r²SCAN gives LaZn2 in Imma a mean net atomic charge of La from Bader analysis of 1.29 e and a mean net atomic charge of Zn from Bader analysis of -0.65 e.

r²SCAN gives ZrPd6Al in P4/mmm, No. 123 a mean net atomic charge of Zr from Bader analysis of 1.82 e, a mean net atomic charge of Pd from Bader analysis of -0.58 e and a mean net atomic charge of Al from Bader analysis of 1.63 e.

r²SCAN predicts that Ba3In8Al3 in C2/m has a mean net atomic charge of Ba from Bader analysis of 1.17 e, a mean net atomic charge of In from Bader analysis of -0.47 e and a mean net atomic charge of Al from Bader analysis of 0.08 e.

r2SCAN+rVV10 predicts that InCl2 in Pnna, No. 52 has a mean net atomic charge of In from Bader analysis of 1.26 e and a mean net atomic charge of Cl from Bader analysis of -0.63 e.

r²SCAN gives PrB3O6 in C2/c, No. 15 a mean net atomic charge of Pr from Bader analysis of 2.36 e, a mean net atomic charge of B from Bader analysis of 2.44 e and a mean net atomic charge of O from Bader analysis of -1.61 e.

r²SCAN predicts that BaAg2Au in R-3m has a mean net atomic charge of Ba from Bader analysis of 1.31 e, a mean net atomic charge of Ag from Bader analysis of -0.31 e and a mean net atomic charge of Au from Bader analysis of -0.69 e.

r²SCAN gives Sr4O(SeO3)Se2 in Pm, No. 6 a mean net atomic charge of Sr from Bader analysis of 1.57 e, a mean net atomic charge of O from Bader analysis of -1.33 e and a mean net atomic charge of Se from Bader analysis of -0.33 e.

r²SCAN predicts that Nb4GaSb2 in I4/mcm has a mean net atomic charge of Nb from Bader analysis of 0.68 e, a mean net atomic charge of Ga from Bader analysis of -0.87 e and a mean net atomic charge of Sb from Bader analysis of -0.93 e.

r²SCAN predicts that Ca2MgAl2Si3O12 in P-1, No. 2 has a mean net atomic charge of Ca from Bader analysis of 1.63 e, a mean net atomic charge of Mg from Bader analysis of 1.77 e, a mean net atomic charge of Al from Bader analysis of 2.58 e, a mean net atomic charge of Si from Bader analysis of 3.32 e and a mean net atomic charge of O from Bader analysis of -1.68 e.

r²SCAN gives Ho3AuO6 in P-1, No. 2 a mean net atomic charge of Ho from Bader analysis of 2.20 e, a mean net atomic charge of Au from Bader analysis of 1.12 e and a mean net atomic charge of O from Bader analysis of -1.29 e.

r²SCAN predicts that CoNiB in Fdd2, No. 43 has a mean net atomic charge of Co from Bader analysis of 0.10 e, a mean net atomic charge of Ni from Bader analysis of 0.14 e and a mean net atomic charge of B from Bader analysis of -0.24 e.

r²SCAN predicts that YAl2 in P6_3/mmc, No. 194 has a mean net atomic charge of Y from Bader analysis of 1.39 e and a mean net atomic charge of Al from Bader analysis of -0.69 e.